DFT results

pristine α-Al2O3(0001), surface O atom (bonded to 2 Al, and to Si of the adsorbate; 0.2 Å above the adsorbate-free surface's top heavy atom) beside reacted SiH4 (split into SiH3 (on Al and O) and H (on Al)), areal coverage of 0.73 per square nanometer
functional: r2SCAN+rVV10
remark: other products may be lower
shortest bond length O-Al: 1.87 Å
longest bond length O-Al: 1.94 Å
bond length O-Si (to the adsorbate): 1.70 Å

AlN (P63mc), wurtzite structure, in tension along [0001], other stresses relaxed
functional: r2SCAN meta-GGA
shortest Al-N distance (among the unstrained crystal's neighbours, at the highest stress): 1.9 Å
longest Al-N distance (among the unstrained crystal's neighbours, at the highest stress): 2.20 Å

decomposition of SiICH3* to CH3* + SiI* on the Si-terminated (10-11) facet of hexagonal-phase MoSi2
functional: optB88-vdW//rev-vdW-DF2
remark: the same calculation in rev-vdW-DF2 missed its lab check
activation barrier from the adsorbed reactant: 1.31 eV

wurtzite GaN, defect pair of lithium at the gallium position and oxygen at the nitrogen position (Li_Ga–O_N), lowest-energy configuration for each charge state
functional: HSEsol
remark: not checked against measurements
transition level above valence band (0/-1): 0.67 eV
pressure coefficient of the transition level's height above the valence band (0/-1): -8 meV/GPa
pressure coefficient of the transition level's depth below the conduction band (0/-1): 45 meV/GPa

NH2N on W(110)
functional: optB88-vdW//rev-vdW-DF2
remark: the same calculation in rev-vdW-DF2 missed its lab check
formation energy (against NH3(g) and H2(g)): -0.47 eV

pre-reaction complex of the gas-phase ligand exchange AlF3 + Zn(C2H5)2 → Al(C2H5)F2 + Zn(C2H5)F, spin multiplicity 1
functional: ωB97X-D3(BJ)
entropy at 298 K and 1 bar relative to the separated reactants: -174.5 J/(mol K)
Al-C distance (additional bond between the two reactants): 2.30 Å
Al-C Mayer bond order (additional bond between the two reactants): 0.33
Al-H distance (additional bond between the two reactants): 2.06 Å
Al-H Mayer bond order (additional bond between the two reactants): 0.13
total Hirshfeld charge on the first reactant's atoms: -0.22 e

CO adsorbed on N/Ti-terminated TiN(100)
functional: detailed balance with unit sticking on r2SCAN+rVV10//rev-vdW-DF2
remark: the same calculation in rev-vdW-DF2 missed its lab check on binding energies
log10 of the desorption rate constant in s⁻¹ (200 °C): 6.0
log10 of the desorption rate constant in s⁻¹ (300 °C): 7.6
log10 of the desorption rate constant in s⁻¹ (400 °C): 8.7

m-HfO2, defect pair of aluminum at the hafnium position and an interstitial hydrogen atom (Al_Hf–H_i), charge -1, spin 1/2, about C1 symmetry, nucleus: Hf with 7 O at 2.07 to 2.23 Å, 3.26 Å from the atom with the most spin
functional: HSE06 hybrid DFT
remark: hardly checked against measurements for such a metal; this charge is never the stable one; the orbital term is left out, and may be large; the isotropic part lacks core polarization
isotropic ¹⁷⁷Hf hyperfine coupling a: -17.5 MHz
axial ¹⁷⁷Hf hyperfine coupling b (A∥ = a + 2b): 5.05 MHz

a-Al2O3/β-Ga2O3(-201), O atom (bonded to 3 Al at 1.77 to 1.93 Å; 3.1 Å from the defect's centre; 3.2 Å into the amorphous Al2O3 from the interface) at an O vacancy with added F (charge +1; 0.9 Å into the amorphous Al2O3 from the interface) in a stack
functional: PBEsol ΔSCF on HSE06 geometries
remark: atoms' shifts narrowly missed their lab check; one small model of the interface; the glass has partly ordered
core-level O 1s binding-energy shift (relative to the same atom without the defect): 0.61 eV
initial-state part of the O 1s shift (relative to the same atom without the defect): 0.61 eV
final-state (screening) part of the O 1s shift (relative to the same atom without the defect): 0.00 eV

lone Na adatom on a suspended 1H-MoS2 sheet, one layer thick, with a 21.8° tilt boundary of pentagons and heptagons with S-S bonds, at the relaxed adatom position
functional: r2SCAN+rVV10
Bader charge of Na: 0.91 e
shortest Na-S distance: 2.77 Å

5-layer stack of WSe2 in AbA BcB CbC BcB AbA stacking, stacking order: bottom → top, anions: uppercase
functional: rev-vdW-DF2
remark: not checked against measurements
mean electrostatic potential at layer 2's atoms minus layer 1's (from the bottom): -41.9 mV
mean electrostatic potential at layer 3's atoms minus layer 2's (from the bottom): -1.0 mV
mean electrostatic potential at layer 4's atoms minus layer 3's (from the bottom): 1.0 mV
mean electrostatic potential at layer 5's atoms minus layer 4's (from the bottom): 41.9 mV

InGaZnO4 (P2/m, No. 10), defect pair of a gallium-on-zinc antisite defect and a zinc vacancy (Ga_Zn–V_Zn), Ga/Zn order: rows, defect charge: 0, electron spin S: 1/2, approx. point group: Cs
functional: DD-PBE0 on HSE06 geometries
remark: this charge is never the stable one
net spin on all the Ga atoms: 0.00 electrons
net spin on all the In atoms: -0.02 electrons
net spin on all the O atoms: 1.02 electrons
net spin on all the Zn atoms: 0.00 electrons

Si-I, defect pair of aluminum at a substitutional site and zinc at a substitutional site (Al_Si–Zn_Si), charge 0, spin 1/2, about Cs symmetry, nucleus: Al with 3 Si at 2.40 to 2.41 Å and 1 Zn at 2.88 Å, part of the defect, 4.02 Å from the atom with the most spin
functional: DD-PBE0 on HSE06 geometries
remark: the cell is far too small for this state; the isotropic part lacks core polarization
isotropic ²⁷Al hyperfine coupling a: -4.96 MHz
axial ²⁷Al hyperfine coupling b (A∥ = a + 2b): 2.41 MHz

monoclinic ZrO2 (P21/c), Ge on Zr's site, net spin 0 μB at charge 0 and 1 μB at charge -1
functional: HSE06 hybrid DFT
remark: one charge is never the lowest (negative U); the host also self-traps holes; such barriers missed their lab check, and real ones can be far lower
classical capture barrier from the configuration-coordinate curves (hole capture at charge -1): 2.00 eV

gaseous SbS, name: antimony monosulfide
functional: binary-encounter-Bethe (BEB) theory on Hartree-Fock orbitals with an ωB97M-V threshold
remark: not checked against measurements
peak total electron-impact ionization cross section: 8.79 Å²
electron energy at the peak of the ionization cross section: 52 eV

rock salt Ga0.75Sc0.25N with La on 2.08% of the cation sites, stress-free, one quasi-random Ga35Sc12LaN48 cell
functional: r2SCAN meta-GGA
remark: not checked against measurements
lattice constant a: 4.333 Å